crystal & system & method & remark & result \\
\hline
clean Mo(110) surface & MoCl5 adsorbed on a full inhibitor layer of butylamine (bound by BuNH2 → C4H10N* + ½ H2; 5.9 per nm²), lateral cell area: 1.54 nm² & transition-state theory on r2SCAN+rVV10 & not checked against measurements; each molecule is taken to wait as the bound ion; it binds more strongly between the inhibitors; the adsorbed precursor is ionized, so this holds only at about one per cell; with estimated vibrations & E_a(molecular desorption, 400 °C) in the Arrhenius rate law 1.52 eV; log10 A (s⁻¹), molecular desorption, 400 °C 16.8; common logarithm of k_des in s⁻¹ for the molecularly adsorbed species leaving intact at 250 °C 2.1; common logarithm of k_des in s⁻¹ for the molecularly adsorbed species leaving intact at 400 °C 5.4; common logarithm of k_des in s⁻¹ for the molecularly adsorbed species leaving intact at 550 °C 7.5 \\
amorphous Si3N4 with surface densities of 4.3 NH2 and 4.3 NH per nm² & CF3COOH adsorbed, lateral cell area: 1.16 nm² & transition-state theory on ωB97M-V//r2SCAN+rVV10 & not checked against measurements; one patch of a glass that a learned potential made; the slab has a lower form & E_a(molecular desorption, 250 °C) in the Arrhenius rate law 0.85 eV; common logarithm of k_des in s⁻¹ for the molecularly adsorbed species leaving intact at 150 °C 7.2; common logarithm of k_des in s⁻¹ for the molecularly adsorbed species leaving intact at 250 °C 9.2; common logarithm of k_des in s⁻¹ for the molecularly adsorbed species leaving intact at 350 °C 10.5; common logarithm of k_des in s⁻¹ for the molecularly adsorbed species leaving intact at 450 °C 11.4 \\
amorphous HfO2 with 6.7 OH per 100 Å² of surface & tetrakis(ethylmethylamido)hafnium adsorbed on a full inhibitor layer of (dimethylamino)trimethylsilane (bound by SiMe3(NMe2) + H* → SiC3H9* + C2H7N; 2.5 per nm²), less one molecule per cell,, lateral cell area: 1.19 nm² & transition-state theory on rev-vdW-DF2//r2SCAN+rVV10 & not checked against measurements; crowded by its periodic images; one patch of a glass that a learned potential made; with estimated vibrations & E_a(molecular desorption, 250 °C) in the Arrhenius rate law 0.91 eV; common logarithm of k_des in s⁻¹ for the molecularly adsorbed species leaving intact at 150 °C 9.6; common logarithm of k_des in s⁻¹ for the molecularly adsorbed species leaving intact at 250 °C 11.7; common logarithm of k_des in s⁻¹ for the molecularly adsorbed species leaving intact at 350 °C 13.1 \\
amorphous SiO2 with 4.1 OH per nm² & HfCl4 adsorbed on a full inhibitor layer of butyltrihydroxysilane (bound by Si(nBu)(OH)3 + H* → SiC4H11O2* + H2O; 2.8 per nm²), 1.45 nm² cell & transition-state theory on HSE06-D3(BJ)//r2SCAN+rVV10 & not checked against measurements; one patch of a glass that a learned potential made; the slab has a lower form; with estimated vibrations & E_a(molecular desorption, 250 °C) in the Arrhenius rate law 1.61 eV; common logarithm of k_des in s⁻¹ for the molecularly adsorbed species leaving intact at 150 °C -1.8; common logarithm of k_des in s⁻¹ for the molecularly adsorbed species leaving intact at 250 °C 1.9; common logarithm of k_des in s⁻¹ for the molecularly adsorbed species leaving intact at 350 °C 4.4 \\
bare TiN(100) & hydridodimethylaluminium adsorbed, 1.16 nm² cell & transition-state theory on r2SCAN+rVV10 & not checked against measurements & E_a(molecular desorption, 250 °C) in the Arrhenius rate law 2.46 eV; log10 A (s⁻¹), molecular desorption, 250 °C 19.1; common logarithm of k_des in s⁻¹ for the molecularly adsorbed species leaving intact at 150 °C -10.3; common logarithm of k_des in s⁻¹ for the molecularly adsorbed species leaving intact at 250 °C -4.6; common logarithm of k_des in s⁻¹ for the molecularly adsorbed species leaving intact at 350 °C -0.8; common logarithm of k_des in s⁻¹ for the molecularly adsorbed species leaving intact at 450 °C 1.9 \\
amorphous TiO2 with 4.1 OH per 100 Å² of surface & HfCl4 adsorbed on a full inhibitor layer of acetylacetone (enol) (bound by Hacac + OH* → C5H7O2* + H2O; 2.0 per nm²), lateral cell area: 1.46 nm² & transition-state theory on rev-vdW-DF2//r2SCAN+rVV10 & not checked against measurements; one patch of a glass that a learned potential made; with estimated vibrations & E_a(molecular desorption, 250 °C) in the Arrhenius rate law 1.57 eV; common logarithm of k_des in s⁻¹ for the molecularly adsorbed species leaving intact at 150 °C -0.3; common logarithm of k_des in s⁻¹ for the molecularly adsorbed species leaving intact at 250 °C 3.2; common logarithm of k_des in s⁻¹ for the molecularly adsorbed species leaving intact at 350 °C 5.7 \\
clean Ru(0001) surface & bis(ethylcyclopentadienyl)ruthenium adsorbed on a full inhibitor layer of acetylacetone (enol) (bound by Hacac → C5H7O2* + ½ H2; 2.5 per nm²), lateral cell area: 1.57 nm² & transition-state theory on optB88-vdW//r2SCAN+rVV10 & not checked against measurements; with estimated vibrations & E_a(molecular desorption, 250 °C) in the Arrhenius rate law 1.05 eV; common logarithm of k_des in s⁻¹ for the molecularly adsorbed species leaving intact at 150 °C 5.7; common logarithm of k_des in s⁻¹ for the molecularly adsorbed species leaving intact at 250 °C 8.1; common logarithm of k_des in s⁻¹ for the molecularly adsorbed species leaving intact at 350 °C 9.7 \\
clean W(110) surface & trimethylaluminium adsorbed on a full inhibitor layer of butanethiol (bound by BuSH → C4H9* + S* + ½ H2; 2.7 per nm²), less one molecule per cell,, lateral cell area: 1.48 nm² & transition-state theory on r2SCAN+rVV10 & not checked against measurements; with estimated vibrations & E_a(molecular desorption, 250 °C) in the Arrhenius rate law 1.91 eV; log10 A (s⁻¹), molecular desorption, 250 °C 19.3; common logarithm of k_des in s⁻¹ for the molecularly adsorbed species leaving intact at 150 °C -3.5; common logarithm of k_des in s⁻¹ for the molecularly adsorbed species leaving intact at 250 °C 0.9; common logarithm of k_des in s⁻¹ for the molecularly adsorbed species leaving intact at 350 °C 3.8 \\
amorphous Al2O3 with 7.2 OH per nm² & Mo(CO)6 adsorbed on a full inhibitor layer of butylphosphonic acid (bound by BuPO3H2 + OH* → PC4H10O3* + H2O; 5.4 per nm²), less one molecule per cell,, 1.11 nm² cell & transition-state theory on r2SCAN+rVV10 & not checked against measurements; one patch of a glass that a learned potential made; the reference layer relaxed to a lower form; the slab has a lower form; with estimated vibrations & E_a(molecular desorption, 250 °C) in the Arrhenius rate law 0.50 eV; log10 A (s⁻¹), molecular desorption, 250 °C 16.4; common logarithm of k_des in s⁻¹ for the molecularly adsorbed species leaving intact at 150 °C 10.4; common logarithm of k_des in s⁻¹ for the molecularly adsorbed species leaving intact at 250 °C 11.6; common logarithm of k_des in s⁻¹ for the molecularly adsorbed species leaving intact at 350 °C 12.3 \\
disordered RuO2 layer on Ru(0001), with 3.8 OH per nm² (a model of ruthenium's native oxide) & tetrakis(dimethylamido)hafnium adsorbed on a full inhibitor layer of acetic acid (bound by AcOH + OH* → C2H3O2* + H2O; 3.8 per nm²), lateral cell area: 1.57 nm² & transition-state theory on optB88-vdW//r2SCAN+rVV10 & not checked against measurements; its electronic state is in doubt; one patch of a glass that a learned potential made; with estimated vibrations & E_a(molecular desorption, 250 °C) in the Arrhenius rate law 1.35 eV; common logarithm of k_des in s⁻¹ for the molecularly adsorbed species leaving intact at 150 °C 6.2; common logarithm of k_des in s⁻¹ for the molecularly adsorbed species leaving intact at 250 °C 9.2; common logarithm of k_des in s⁻¹ for the molecularly adsorbed species leaving intact at 350 °C 11.3 \\
clean Cu(111) surface & NH3 adsorbed on a full inhibitor layer of acetylacetone (enol) (bound by Hacac → C5H7O2* + ½ H2; 2.7 per nm²), lateral cell area: 1.48 nm² & transition-state theory on rev-vdW-DF2//r2SCAN+rVV10 & r2SCAN+rVV10 missed its lab check on layers' densities and losses; includes a rearrangement of the surface & E_a(molecular desorption, 250 °C) in the Arrhenius rate law 0.41 eV; common logarithm of k_des in s⁻¹ for the molecularly adsorbed species leaving intact at 150 °C 11.7; common logarithm of k_des in s⁻¹ for the molecularly adsorbed species leaving intact at 250 °C 12.7 \\
Cu2O(100) model of the Cu native oxide, with 5.6 bridging OH sites per nm² & tetrakis(dimethylamido)hafnium adsorbed on a full inhibitor layer of aniline (bound by aniline + OH* → C6H6N* + H2O; 4.2 per nm²), lateral cell area: 1.43 nm² & transition-state theory on r2SCAN+rVV10 & not checked against measurements; with estimated vibrations & E_a(molecular desorption, 250 °C) in the Arrhenius rate law 0.63 eV; log10 A (s⁻¹), molecular desorption, 250 °C 19.1; common logarithm of k_des in s⁻¹ for the molecularly adsorbed species leaving intact at 150 °C 11.5; common logarithm of k_des in s⁻¹ for the molecularly adsorbed species leaving intact at 250 °C 13.0 \\